First-principles data

[RuO3(OH)2]²⁻(aq), trigonal bipyramidal, triplet by ωB97M-V/SMD//B3LYP-D4 with no outer waters -> min. Wiberg BO for Ru–O(oxo) 1.23, highest Ru–oxo Wiberg bond order 1.24, Ru–OH Wiberg bond index 0.41